Formula, Symmetry, Method, Result
La3Ni4Cu2, C2/m, r²SCAN, nearest neighbours (Ni–Cu) 2.43 Å; nearest neighbours (La–Ni) 2.68 Å
C12H8CoN4, "C2/c, no. 15", r2SCAN+rVV10, nearest neighbours (C–H) 1.08 Å; nearest neighbours (C–N) 1.34 Å; nearest neighbours (C–C) 1.39 Å; nearest neighbours (Co–N) 1.97 Å